Simulation summary

r2SCAN predicts that Si: the Si(001) surface with 1 B, 2 P and 1 H added, structure 590a42 has a ΔE vs. initial structure of -1.92 eV. r2SCAN predicts that HfO2: monoclinic HfO2 with 4 O added, structure a5d235 has a ΔE vs. initial structure of -0.53 eV.